{"formula": "fully passivated Ge(100)-2×1 with one OH on each dimer atom along one side of the row and one H on each along the other", "case": "gain peak (mostly the rock of CH3 bonded to N; the lower in wavenumber of 2 such) in the infrared difference spectrum (after less before, reacting groups only, field normal to the surface, 20 cm-1 line width) of the step O-H* + Hf(NMe2)4 → O-Hf(NMe2)3* + HNMe2, cell covering 1.3 square nanometres", "xc": "r2SCAN+rVV10", "remark": "not checked against measurements; this method's intensities are noisy on Si and Ge, and weak ones by twofold or more; the product may have lower forms", "infrared intensity gained (per cell, as that of one line of the same height) [km/mol]": 7.3}
{"formula": "α-cristobalite SiO₂(101) with a surface NH₂ density of 4.9 nm⁻²", "case": "gain peak (mostly the antisymmetric C-H stretch of CH3 bonded to C) in the infrared difference spectrum (after less before, reacting groups only, field normal to the surface, 20 cm-1 line width) of the step N-H* + Hf(NEtMe)4 → N-Hf(NEtMe)3* + HNEtMe, cell covering 1.6 square nanometres", "xc": "r2SCAN+rVV10", "remark": "not checked against measurements; one of several forms of this termination; the product may have lower forms", "infrared intensity gained (per cell, as that of one line of the same height) [km/mol]": 27}
{"formula": "clean, 2×1-reconstructed (001) face of silicon", "case": "gain peak (mostly the Ge-H stretch of GeH bonded to three Si) in the infrared difference spectrum (after less before, reacting groups only, field normal to the surface, 20 cm-1 line width) of the step SiH4(g) → SiH3* + H* (at neighbouring atoms of two dimers in one row (bare Ge and bare Ge)), cell covering 2.4 square nanometres", "xc": "r2SCAN+rVV10", "remark": "not checked against measurements; this method's intensities are noisy on Si and Ge, and weak ones by twofold or more; the product may have lower forms", "infrared intensity gained (per cell, as that of one line of the same height) [km/mol]": 19}
{"formula": "clean (0001) surface of the β polymorph of Si₃N₄", "case": "gain peak (mostly the C-H stretch of CH2 bonded to C and N) in the infrared difference spectrum (after less before, reacting groups only, field normal to the surface, 20 cm-1 line width) of the step Hf(NEtMe)4 → Hf(NEtMe)3* + NEtMe*, cell covering 1.5 square nanometres", "xc": "r2SCAN+rVV10", "remark": "not checked against measurements; the product may have lower forms", "infrared intensity gained (per cell, as that of one line of the same height) [km/mol]": 41}